Crystal & Space group & Case & Functional & Theoretical minimum direct energy gap [eV] & observed \\
\hline
B1 MgO & - & (001)-plane biaxial strain: +1.2% & r2SCAN+D3(BJ) & 5.684 & unstrained MgO (Fm-3m): band gap = 7.7 eV (direct, optical) \\
calcite-type ZnCO3 & - & - & GW (G₀W₀@PBEsol) & 7.191 & - \\
trigonal Ge5Si & P3m1 & - & r2SCAN+rVV10 & 0.726 & - \\
tetragonal TiSiC2 & P-4m2 & (110)-plane biaxial strain: +2% & PBE & 0.285 & - \\
sphalerite ZnSe & - & - & PBEsol & 1.232 & band gap = 2.82 eV (zincblende, 0 K) \\
tetragonal ordered AlAs0.5Sb0.5 & P-4m2 & +1.2% [001] uniaxial strain & PBEsol & 0.614 & - \\
cubic K2Te & Fm-3m & uniaxial [001] strain of +2%, laterally clamped & SCAN & 2.518 & - \\
zinc blende CdS & F-43m & - & WC & 0.974 & band gap = 2.42 eV (sphalerite, 298 K) \\
tetragonal ordered Ge0.5Si0.5O2 & I-4 & - & HSE06@PBE & 6.853 & - \\
perovskite KZnF3 & Pm-3m & at 12 GPa & PBE0@PBE & 9.699 & - \\
tetragonal TlGaSe2 & I4/mcm & using the TlInSe2 cell parameters & LDA & 0.664 & - \\
NaCl-type MgSe & - & - & HSE06@PBE & 3.609 & MgSe (zinc blende, F-43m): band gap = 4.05 eV (300 K) \\